DFT results

- La4 P1 S3 (I4/mmm): DFT (PBEsol) calculated band gap 0.00 eV
- Au1 In3 Ti4(1 1 0) surface (P4/mmm), 8.3 Å film: HSE06 hybrid DFT calculated band gap 0.00 eV
- Cu2 Pt3 W1(1 0 1) surface (P4/mmm), 8.0 Å film: r2SCAN meta-GGA calculated band gap 0.00 eV
- Lu1 S2 Tl1 (R-3m): HSEsol calculated band gap 1.70 eV
- Ca1 Co4 Ge4 La1(1 0 1) surface (P4/mmm), 14.8 Å film: r2SCAN meta-GGA calculated band gap 0.00 eV
- Al1 B1 Hg1 O6 Sn1 (R3): HSE06 hybrid DFT calculated band gap 2.97 eV
- K2 Se1 Sn1 Te1 (P21/m): DFT (PBEsol) calculated band gap 0.82 eV
- Ti2GaC MAX phase(11-20) surface (P63/mmc), 6.1 Å film: r2SCAN+SOC calculated band gap 0.00 eV
- lanthanum monosilicide (Cmcm): r2SCAN meta-GGA calculated band gap 0.00 eV [observed: LaSi (Pnma): band gap 0 eV (metallic, no gap)]
- Cd1 Mg1 Se2(0 1 0) surface (Cm), 10.6 Å film: HSE06 hybrid DFT calculated band gap 2.84 eV
- Sc2Bi (P4/nmm): r2SCAN meta-GGA calculated band gap 0.00 eV
- Mn2 O8 Sn3(1 1 0) surface (C2/m), 10.5 Å film: WC calculated band gap 0.41 eV
- Ir1 K1 Se2 (R-3m): HSE06 hybrid DFT calculated band gap 1.95 eV
- Ag4 Be2 Ge1 Si1 Te8 (Amm2): DFT-LDA calculated band gap 0.00 eV
- Co1 Ir1(0 0 1) surface (I41/amd), 3.7 Å film: HISS calculated band gap 0.00 eV
- Ir1 Y5 Zn4(1 1 0) surface (P4/mmm), 7.4 Å film: DFT-LDA calculated band gap 0.00 eV